compound & system & functional & remark & result \\
\hline
bcc Mo(110) / Rh2Si-terminated MnP-type RhSi(101) junction & listed from the bottom up, matched at 8:2 surface cells, strained by up to 2.7%, each crystal's close-packed rows turned from the last one's by 4° & DFT (r2SCAN) & this method missed its lab check; an idealized interface & W$_{ad}$ (RhSi on Mo) 3.88 J/m² \\
rock-salt TiC(001) / bcc Mo(110) junction & listed from the bottom up, matched at 5:7 surface cells, strained by up to 1.5%, each crystal's close-packed rows turned from the last one's by 9° & RPBE & the same calculation in r2SCAN missed its lab check; an idealized interface & adhesion energy of molybdenum on TiC 2.92 J/m² \\